Relaxed structures from a DFT study of interstitial C near the interface of SiO2 on the polar faces of 4H-SiC (model 3)

They can include metastable forms and reference structures, such as a clean host or a free molecule. Learned potentials proposed many of the starting structures, and made any amorphous part.

A periodic cell (C183H16O124Si238, charge +1, net moment 1 μB), relaxed in HSE06:
561
Lattice="10.6704 11.089 0 -11.524 11.089 0 -0.2774 0.1456 26.3739" pbc="T T T"
C 4.12 4.496 0.605
C 3.276 7.487 0.589
C 3.692 15.586 0.613
C 2.848 18.574 0.595
C -0.969 3.018 0.734
C 1.152 5.224 0.747
C -5.59 9.646 0.689
C 5.509 9.65 0.677
C -3.491 11.879 0.681
C 7.608 11.884 0.67
C -6.494 12.616 0.707
C 4.603 12.62 0.704
C -1.393 14.102 0.738
C -4.388 14.853 0.68
C 6.705 14.856 0.684
C 0.039 0.058 0.752
C 1.957 2.186 0.752
C -1.804 5.971 0.797
C -4.787 6.711 0.772
C 6.314 6.711 0.757
C 0.332 8.175 0.794
C -2.587 8.981 0.82
C 8.515 8.982 0.811
C -8.686 10.415 0.838
C 2.412 10.415 0.833
C -0.389 11.145 0.754
C 1.53 13.274 0.753
C 0.729 16.31 0.752
C -2.222 17.054 0.79
C -0.091 19.263 0.796
Si -7.81 13.842 1.238
Si 3.286 13.843 1.241
Si -1.324 1.269 1.275
Si 0.725 3.501 1.339
Si -2.251 4.247 1.325
Si 2.864 5.742 1.26
Si -6.088 7.943 1.308
Si 5.014 7.944 1.293
Si -6.911 10.887 1.288
Si 4.188 10.89 1.277
Si -1.752 12.354 1.282
Si -4.787 13.118 1.314
Si 6.311 13.119 1.311
Si 0.3 14.588 1.344
Si -2.675 15.332 1.323
Si -5.675 16.071 1.298
Si 5.418 16.072 1.309
Si 2.439 16.831 1.271
Si -3.49 18.293 1.336
Si -0.108 6.459 1.368
Si -3.071 7.207 1.354
Si 2.028 8.662 1.368
Si -0.871 9.448 1.408
Si -3.923 10.184 1.373
Si 7.179 10.189 1.357
Si -0.529 17.546 1.369
Si 1.604 19.75 1.376
Si -1.293 20.538 1.405
Si -9.898 11.637 1.625
Si 1.199 11.637 1.623
C 0.746 3.503 3.232
C -2.243 4.24 3.22
C 2.884 5.732 3.172
C -3.082 7.218 3.239
C -6.089 7.943 3.205
C 5.015 7.945 3.189
C -3.932 10.164 3.245
C 7.172 10.172 3.227
C -6.929 10.89 3.203
C 4.169 10.893 3.192
C -1.794 12.366 3.206
C 9.305 12.371 3.2
C -4.796 13.112 3.204
C 6.301 13.113 3.201
C -7.8 13.852 3.165
C 3.295 13.852 3.169
C 0.321 14.588 3.236
C -2.668 15.327 3.218
C -5.663 16.069 3.188
C 5.431 16.07 3.2
C 2.459 16.82 3.183
C -3.498 18.303 3.218
C -0.1 6.461 3.252
C 2.038 8.669 3.255
C -0.924 9.427 3.285
C -0.52 17.549 3.252
C 1.615 19.758 3.263
C -1.343 20.519 3.282
C -9.908 11.637 3.416
C 1.188 11.636 3.413
Si 2.459 4.001 3.817
Si -3.523 5.477 3.839
Si 4.587 6.215 3.809
Si 6.741 8.44 3.814
Si 3.744 9.175 3.839
Si -5.224 11.389 3.848
Si 5.876 11.389 3.839
Si -3.085 13.6 3.837
Si 8.013 13.601 3.835
Si -6.087 14.347 3.816
Si 5.009 14.346 3.819
Si 2.032 15.092 3.829
Si -3.947 16.566 3.829
Si 4.157 17.306 3.833
Si 0.312 1.798 3.905
Si -0.533 4.739 3.86
Si 1.608 6.946 3.856
Si -1.373 7.698 3.88
Si -4.376 8.434 3.851
Si -7.354 9.172 3.862
Si 0.763 9.891 3.934
Si -2.22 10.654 3.873
Si 8.885 10.658 3.863
Si -8.178 12.141 3.887
Si 2.918 12.139 3.883
Si -0.116 12.884 3.908
Si -0.958 15.827 3.859
Si 1.187 18.035 3.869
Si -1.791 18.788 3.869
Si 0.344 20.978 3.943
C 2.463 3.997 5.721
C -3.52 5.476 5.736
C 4.593 6.219 5.704
C -4.376 8.429 5.745
C 6.76 8.44 5.692
C 3.743 9.177 5.732
C -5.224 11.386 5.742
C 5.876 11.383 5.736
C -3.088 13.603 5.737
C 8.011 13.603 5.736
C -6.082 14.349 5.719
C 5.015 14.345 5.72
C 2.036 15.089 5.734
C -3.945 16.568 5.729
C 4.161 17.307 5.73
C 0.324 1.795 5.787
C -0.524 4.743 5.758
C 1.609 6.953 5.75
C -1.377 7.696 5.774
C -7.356 9.177 5.758
C 0.752 9.909 5.806
C -2.231 10.649 5.767
C 8.88 10.655 5.755
C -8.192 12.141 5.775
C 2.902 12.134 5.772
C -0.107 12.877 5.79
C -0.951 15.83 5.755
C 1.19 18.042 5.762
C -1.791 18.787 5.76
C 0.34 20.995 5.817
Si 2.888 5.714 6.332
Si 5.063 7.951 6.277
Si 7.171 10.155 6.348
Si -4.801 13.113 6.347
Si 6.297 13.112 6.344
Si -5.658 16.075 6.339
Si 5.438 16.073 6.347
Si -3.5 18.293 6.345
Si 0.76 3.519 6.384
Si -2.234 4.245 6.355
Si -0.095 6.466 6.388
Si -3.091 7.201 6.367
Si -6.083 7.937 6.369
Si 2.031 8.681 6.363
Si -0.958 9.417 6.409
Si -3.944 10.15 6.369
Si -6.925 10.897 6.382
Si 4.171 10.894 6.372
Si -9.91 11.647 6.402
Si 1.184 11.643 6.404
Si -1.813 12.374 6.382
Si 9.292 12.379 6.377
Si -7.78 13.868 6.37
Si 3.314 13.863 6.366
Si 0.332 14.603 6.384
Si -2.659 15.333 6.352
Si 2.463 16.81 6.372
Si -0.514 17.555 6.381
Si 1.618 19.76 6.406
Si -1.373 20.508 6.402
C 5.102 7.96 8.128
C -2.226 4.248 8.24
C 2.886 5.732 8.228
C 7.177 10.148 8.239
C -4.807 13.11 8.233
C 6.292 13.105 8.229
C -2.654 15.338 8.236
C -5.666 16.078 8.238
C 5.434 16.072 8.234
C -3.487 18.294 8.232
C -1.373 1.286 8.254
C 0.769 3.524 8.28
C -0.089 6.476 8.292
C -3.086 7.202 8.253
C -6.089 7.934 8.258
C 2.028 8.68 8.258
C -0.954 9.419 8.304
C -3.945 10.142 8.258
C -6.937 10.897 8.265
C 4.159 10.884 8.265
C -9.916 11.649 8.298
C 1.178 11.634 8.306
C -1.811 12.368 8.259
C -7.792 13.877 8.261
C 3.304 13.856 8.25
C 0.334 14.599 8.275
C 2.459 16.81 8.263
C -0.507 17.563 8.272
C 1.612 19.765 8.296
C -1.369 20.512 8.294
Si 3.397 7.481 8.623
Si 5.469 9.666 8.841
Si 7.589 11.876 8.848
Si -4.37 14.843 8.831
Si 6.726 14.84 8.831
Si -5.187 17.803 8.826
Si -0.104 0.06 8.924
Si 2.041 2.286 8.923
Si -0.948 3.008 8.872
Si 4.142 4.509 8.899
Si 1.189 5.248 8.917
Si -1.805 5.978 8.883
Si -4.794 6.71 8.864
Si 0.325 8.197 8.943
Si -2.663 8.916 8.919
Si -5.658 9.658 8.882
Si -8.64 10.403 8.914
Si 2.453 10.386 8.921
Si -0.541 11.147 8.932
Si -3.521 11.872 8.86
Si -6.525 12.631 8.872
Si 4.573 12.621 8.867
Si 1.611 13.367 8.919
Si -1.38 14.091 8.871
Si 3.725 15.573 8.884
Si 0.758 16.325 8.908
Si -2.21 17.067 8.868
Si 2.88 18.525 8.918
Si -0.091 19.284 8.938
Si -3.067 20.006 8.904
C 3.696 7.512 10.39
C -3.947 3.747 10.695
C -4.794 6.71 10.741
C 5.475 9.67 10.741
C -3.534 11.859 10.733
C 7.576 11.863 10.719
C -1.384 14.08 10.75
C -4.375 14.845 10.695
C -5.132 17.784 10.72
C -0.118 0.065 10.835
C -0.965 2.985 10.754
C 4.112 4.509 10.819
C 1.133 5.221 10.837
C -1.802 5.978 10.77
C -2.682 8.906 10.833
C -5.674 9.65 10.767
C -8.651 10.405 10.808
C 2.43 10.372 10.838
C -0.561 11.155 10.847
C -6.541 12.626 10.758
C 4.552 12.605 10.751
C -9.488 13.376 10.837
C 1.609 13.371 10.83
C 3.712 15.567 10.778
C 0.753 16.325 10.807
C -2.182 17.064 10.754
C 2.866 18.516 10.826
C -3.058 19.993 10.821
C 0.249 8.218 10.879
C -0.089 19.296 10.858
Si -2.233 4.24 11.312
C 2.82 7.302 11.337
Si -4.813 13.111 11.279
Si 6.283 13.102 11.271
Si -2.649 15.336 11.3
Si -5.655 16.076 11.308
Si 5.436 16.068 11.299
Si 0.706 3.481 11.43
Si -3.099 7.156 11.436
Si -6.086 7.915 11.385
Si 5.228 7.952 11.373
Si -3.972 10.143 11.385
Si 7.183 10.153 11.373
Si -6.941 10.89 11.392
Si 4.161 10.875 11.392
Si -9.926 11.641 11.44
Si -1.874 12.388 11.429
Si 9.232 12.376 11.419
Si 0.303 14.606 11.408
Si -3.449 18.241 11.428
Si -0.131 6.473 11.484
Si -9.05 8.693 11.485
Si -1.019 9.457 11.526
Si 1.154 11.657 11.451
Si -7.773 13.851 11.489
Si 3.325 13.86 11.469
Si 2.444 16.786 11.47
Si -0.5 17.564 11.457
Si -1.368 20.526 11.506
Si 2.761 5.491 11.705
Si 1.817 8.814 11.682
C -2.198 4.253 13.136
C -4.822 13.087 13.086
C 6.274 13.081 13.078
C -2.629 15.348 13.12
C -5.682 16.077 13.119
C 5.417 16.072 13.112
C 4.989 7.87 13.227
C 7.128 10.105 13.245
C 0.694 3.503 13.318
C -6.081 7.878 13.257
C -3.98 10.114 13.258
C -6.923 10.881 13.275
C 4.176 10.878 13.273
C -9.933 11.671 13.322
C 1.153 11.684 13.336
C 9.162 12.384 13.337
C 0.269 14.617 13.286
C -0.084 6.489 13.397
C -3.09 7.105 13.359
C -9.023 8.72 13.416
C -1.93 12.399 13.357
C 3.355 13.867 13.45
C 2.43 16.766 13.426
C -0.494 17.581 13.377
C -3.503 18.194 13.35
C -0.979 9.471 13.491
C -7.743 13.858 13.477
C -1.379 20.548 13.465
C 2.826 5.608 13.607
C 2.011 8.76 13.567
Si 0.213 1.774 13.844
Si 6.734 8.35 13.828
Si -4.376 8.353 13.838
Si -5.219 11.425 13.771
Si 5.888 11.421 13.762
Si -0.208 12.904 13.848
Si 7.839 13.739 13.848
Si -3.256 13.75 13.848
Si -0.598 4.754 13.908
Si -3.578 5.26 13.873
Si 4.627 6.12 13.889
Si -8.181 12.097 13.932
Si 2.913 12.112 13.924
Si -5.884 14.385 13.89
Si 5.209 14.387 13.876
Si -1.025 15.859 13.883
Si -3.996 16.352 13.872
Si 4.196 17.225 13.858
Si -1.415 7.688 14.022
Si -7.252 9.157 13.956
Si 3.833 9.172 13.975
Si -2.354 10.673 14.001
Si 8.768 10.657 13.987
Si 1.951 15.012 14.032
Si 1.22 18.088 14.031
Si -1.814 18.775 14.007
Si 2.359 3.849 14.139
Si 1.595 6.988 14.123
Si -10.299 9.982 14.06
Si 0.74 10.037 14.151
C -4.369 14.823 15.092
C 6.72 14.811 15.09
O 6.697 8.251 15.445
O 6.017 11.641 15.374
O -5.095 11.656 15.384
O 0.033 1.81 15.451
O -0.86 4.847 15.54
O 4.918 5.972 15.486
H -1.431 7.655 15.503
O -4.403 8.252 15.461
O 2.968 11.901 15.541
O -0.344 12.986 15.459
O -1.348 15.935 15.508
O 4.418 17.017 15.466
H -1.837 18.75 15.488
O -6.878 9.138 15.583
O 4.232 9.115 15.589
O -2.668 10.686 15.631
O 8.447 10.675 15.616
O -8.144 11.922 15.554
O 1.996 3.538 15.742
O -10.095 10.208 15.704
O 1.611 14.753 15.661
O 1.353 18.301 15.662
O 1.66 7.183 15.752
O 0.91 10.319 15.781
H -4.36 14.816 16.176
H 6.72 14.803 16.175
Si 7.107 11.106 16.441
Si -5.561 8.738 16.484
Si 5.56 8.74 16.488
Si -4.014 11.106 16.452
Si 0.574 13.78 16.518
Si 0.927 2.563 16.556
Si -9.154 11.217 16.602
Si 1.932 11.296 16.626
Si -0.585 4.848 17.136
Si 4.745 6.055 17.083
Si -1.037 16.005 17.094
Si 4.267 17.126 17.063
Si 1.428 17.862 17.221
Si 1.849 6.71 17.291
O -4.82 9.947 17.266
O 6.304 9.949 17.26
O 1.285 12.604 17.348
O -9.907 12.45 17.36
O -0.105 3.349 17.517
O 3.208 5.885 17.464
O -5.899 7.523 17.49
O 5.242 7.539 17.516
O -3.634 12.287 17.462
O 7.476 12.288 17.454
O -0.438 14.559 17.504
O 0.134 17.002 17.466
O 2.731 16.963 17.475
O 0.656 5.727 17.598
O -8.375 10.515 17.813
O 2.677 10.549 17.828
O -5.994 15.949 17.802
O 5.061 15.939 17.791
O -1.764 5.517 18.021
O -2.215 16.61 18.027
O 1.398 18.941 18.422
O 1.815 7.807 18.469
Si -3.92 12.745 18.962
Si 7.172 12.75 18.952
O -4.475 14.26 19.012
O 6.602 14.259 18.99
Si -5.782 15.185 19.21
Si 5.291 15.181 19.198
O -0.598 7.649 19.44
Si -8.511 10.532 19.428
Si 2.567 10.532 19.444
O -1.011 18.747 19.435
Si -1.483 6.275 19.455
Si -1.905 17.378 19.452
O -7.043 14.262 19.627
O 4.037 14.253 19.626
O -4.994 11.765 19.686
O 6.101 11.765 19.677
Si 0.489 19.312 19.726
Si 0.896 8.211 19.754
O -9.933 9.832 19.84
O -2.522 12.668 19.773
O 8.566 12.681 19.769
O -7.261 9.623 19.926
O 3.826 9.618 19.913
O 1.151 9.819 19.854
O -2.937 6.689 19.995
O -8.452 12.034 20.049
O -3.352 17.797 20.012
O 2.626 12.025 20.081
O -5.113 5.21 20.329
O -5.523 16.303 20.341
O -0.708 5.176 20.37
O -1.121 16.276 20.358
O -5.23 7.861 20.515
O 5.86 7.861 20.519
Si -4.332 6.548 20.782
Si -7.67 13.27 20.756
Si 3.418 13.269 20.766
Si -4.751 17.647 20.792
Si -6.319 8.936 21.045
Si 4.766 8.935 21.038
O 1.331 7.625 21.207
O 0.94 18.718 21.174
Si -5.241 11.688 21.297
Si 5.853 11.686 21.288
Si -2.463 12.764 21.38
Si 8.631 12.756 21.376
O -5.505 10.158 21.748
O 5.578 10.158 21.739
O -6.496 12.626 21.667
O 4.604 12.63 21.665
O -8.592 14.147 21.744
O -1.66 3.157 21.815
Si -0.743 4.476 21.824
O 2.505 14.147 21.76
O -2.086 14.259 21.803
Si -1.166 15.577 21.813
O 3.793 8.143 22.045
O -1.401 11.733 22.01
O 9.696 11.721 21.997
O -3.917 12.328 21.972
O 7.179 12.315 21.967
O 2.791 5.707 22.098
O -7.284 8.141 22.055
O 2.371 16.796 22.1
Si 2.461 7.279 22.314
Si 2.047 18.371 22.305
O 0.702 4.14 22.429
O -3.982 6.372 22.355
O 0.275 15.238 22.428
O -4.411 17.473 22.367
Si 2.301 4.255 22.618
Si 1.873 15.35 22.625
O -1.464 5.515 22.806
O -1.888 16.623 22.787
O -2.34 9.633 23.278
O 8.776 9.619 23.271
Si -2.85 5.989 23.43
Si 9.51 11.052 23.447
Si -3.272 17.076 23.43
Si -1.594 11.059 23.456
O 2.024 7.597 23.877
O 1.602 18.687 23.868
O -11.217 11.049 24.121
O -0.125 11.043 24.124
O 2.711 4.187 24.2
O 2.275 15.283 24.209
O -2.426 7.274 24.292
O -2.86 18.354 24.308
Si -3.027 8.736 24.433
Si -3.445 19.824 24.43
O -3.365 4.935 24.511
O -4.631 8.624 24.543
O 6.473 8.639 24.533
O -2.499 11.913 24.476
O 8.595 11.903 24.46
O -3.769 15.998 24.497
O -6.249 15.209 24.62
O 4.838 15.195 24.627
O -7.124 9.103 24.701
O 3.976 9.104 24.693
O -5.137 11.102 24.686
O 5.952 11.118 24.679
O -4.382 13.515 24.675
O 6.735 13.531 24.669
O 4.081 6.399 24.766
O 3.655 17.486 24.773
Si 3.915 4.817 25.108
Si -7.919 7.726 25.058
Si 3.18 7.728 25.057
Si 3.484 15.905 25.116
Si -5.704 9.672 25.208
Si 5.394 9.682 25.197
Si -3.932 12.079 25.202
Si 7.167 12.087 25.191
Si -4.768 14.962 25.201
Si 6.323 14.967 25.206
Si -10.698 11.492 25.572
Si 0.397 11.49 25.573
O 1.367 1.972 25.728
O 0.939 13.059 25.728
O -2.542 9.411 25.811
O 8.566 9.414 25.804
O -9.351 10.56 25.805
O 1.744 10.559 25.801
H -1.213 3.189 26.011
H 0.817 5.361 26.024
H 6.053 6.857 26.036
H -6.763 12.742 25.983
H 4.332 12.753 25.98
H -1.635 14.269 26.015
H 0.4 16.445 26.028
H -2.056 6.137 26.082
H -5.046 6.859 26.051
H 0.049 8.331 26.071
H -2.462 17.212 26.075
H -0.367 19.419 26.073
